| Formula | Space group | System | Method | Remark | Result |
|---|---|---|---|---|---|
| MoCrO₆ | P4mm, tetragonal | - | PET-MAD-S 1.6 (machine-learned potential) | - | lowest zone-centre optic mode frequency (negative when imaginary) -248.0 cm-1 |
| Nb₂Ta₈B₅ | C2/m, monoclinic | - | SevenNet-0 (machine-learned potential) | - | lowest zone-centre optic mode frequency (negative when imaginary) 44.48 cm-1 |
| Mo₂TiHfSi₄ | Pm, monoclinic | - | PET-OMat-S (machine-learned potential) | - | lowest zone-centre optic mode frequency (negative when imaginary) 133.8 cm-1 |
| SnIn₂MgO₆ | P6̄m2, hexagonal | - | MACE-MPA-0 (machine-learned potential) | - | lowest zone-centre optic mode frequency (negative when imaginary) -26.91 cm-1 |
| WSe2 | P42/mnm | - | PBEsol | - | lowest zone-centre optic mode frequency (negative when imaginary) -49.63 cm-1 |
| SnGe | P6₃mc, hexagonal | - | PET-MAD-S 1.6 (machine-learned potential) | - | lowest zone-centre optic mode frequency (negative when imaginary) 46.14 cm-1 |
| SnLiKN₂ | P4̄m2, tetragonal | +0.5% biaxial strain in the (100) plane | PBEsol | - | lowest zone-centre optic mode frequency (negative when imaginary) 87.96 cm-1 |
| Sn₂GeSiO₈ | Pmmm, orthorhombic | - | rigid-ion Morse (force field) | - | lowest zone-centre optic mode frequency (negative when imaginary) -215.4 cm-1 |
| trigonal tellurium | P3₁21, trigonal | +2% biaxial strain in the (0001) plane, other dimensions held | LDA | - | lowest zone-centre optic mode frequency (negative when imaginary) 79.73 cm-1 |
| Hg4SSe2Te | P3m1 | on the lattice of Cd4SSe2Te | Stillinger-Weber (force field) | - | lowest zone-centre optic mode frequency (negative when imaginary) 29.33 cm-1 |
| Ge₃Si | P6̄m2, hexagonal | +1.5% uniaxial strain along [0001] | GFN1-xTB (tight binding) | - | lowest zone-centre optic mode frequency (negative when imaginary) 45.70 cm-1 |
| MoS2 | - | sheet, -1.2% biaxial strain in its plane | PET-OMat-S (machine-learned potential) | - | lowest zone-centre optic mode frequency (negative when imaginary) 281.0 cm-1 |
| β-AlGaO₃ | C2/m, monoclinic | - | r2SCAN+D3(BJ)-ATM | - | lowest zone-centre optic mode frequency (negative when imaginary) 131.9 cm-1 |
| CuAu-ordered GaInSb₂ | - | - | PBE | - | lowest zone-centre optic mode frequency (negative when imaginary) 44.12 cm-1 |
| AlInPSb | P3m1, trigonal | - | PBE+D3(BJ) | - | lowest zone-centre optic mode frequency (negative when imaginary) 45.79 cm-1 |
| PbGeSSe | R3m, rhombohedral | - | MACE-MPA-0 (machine-learned potential) | - | lowest zone-centre optic mode frequency (negative when imaginary) 55.09 cm-1 |
| CoAlY₂O₆ | P6̄m2, hexagonal | - | MACE-MPA-0 (machine-learned potential) | not the ground state | lowest zone-centre optic mode frequency (negative when imaginary) 79.34 cm-1 |
| RbAgI2 | P-3m1 | at 4 GPa | r2SCAN | - | lowest zone-centre optic mode frequency (negative when imaginary) 65.36 cm-1 |
| anti-CdI2-type ditantalum carbide | - | - | PBEsol | - | lowest zone-centre optic mode frequency (negative when imaginary) 128.3 cm-1 |
| ZrTiSrPbO₆ | F4̄3m, cubic | - | PBEsol | - | lowest zone-centre optic mode frequency (negative when imaginary) -140.3 cm-1; direction-averaged optical dielectric constant 6.490 |
| caesium antimonide | Fm3̄m, cubic | at 2 GPa | r2SCAN | - | lowest zone-centre optic mode frequency (negative when imaginary) 56.47 cm-1 |
| inverse perovskite AlTi₃N | - | +2% uniaxial strain along [110] | PBEsol | - | lowest zone-centre optic mode frequency (negative when imaginary) 175.7 cm-1 |
| AgScO2 | R-3m | on the lattice of AgInO2 | PBE | - | lowest zone-centre optic mode frequency (negative when imaginary) 92.93 cm-1 |
| AlCuCoTa | P4mm, tetragonal | - | PET-OMat-S (machine-learned potential) | - | lowest zone-centre optic mode frequency (negative when imaginary) 129.8 cm-1 |
| SnInSr | P6₃/mmc, hexagonal | - | PBEsol | - | lowest zone-centre optic mode frequency (negative when imaginary) 34.79 cm-1 |
| silicon(IV) selenide | P3₁21, trigonal | +0.5% biaxial strain in the (0001) plane | PET-OMat-S+D3(BJ) (machine-learned potential) | - | lowest zone-centre optic mode frequency (negative when imaginary) 41.09 cm-1 |
| Sn₃Si₇ | R3m, rhombohedral | -0.8% biaxial strain in the (0001) plane | PET-OMat-S (machine-learned potential) | - | lowest zone-centre optic mode frequency (negative when imaginary) 45.15 cm-1 |
| indium oxide bromide | Pmmn, orthorhombic | +1.5% uniaxial strain along [010] | PBE+D3(BJ) | - | lowest zone-centre optic mode frequency (negative when imaginary) 50.28 cm-1; direction-averaged optical dielectric constant 4.200; n_∞ (orientational average) 2.050 |
| AuLi₂P | P6₃/mmc, hexagonal | +2.4% biaxial strain in the (0001) plane | MACE-MPA-0 (machine-learned potential) | - | lowest zone-centre optic mode frequency (negative when imaginary) 18.01 cm-1 |
| Ba₃CaO₈ | R3̄, rhombohedral | - | SevenNet-l3i5 (machine-learned potential) | - | lowest zone-centre optic mode frequency (negative when imaginary) 57.48 cm-1 |
| Zn5S2SeTe2 | I-4m2 | - | LDA | - | lowest zone-centre optic mode frequency (negative when imaginary) 39.56 cm-1 |
| Nb₅TaSb₆ | Cm, monoclinic | - | PET-MAD-S 1.6 (machine-learned potential) | - | lowest zone-centre optic mode frequency (negative when imaginary) 59.58 cm-1 |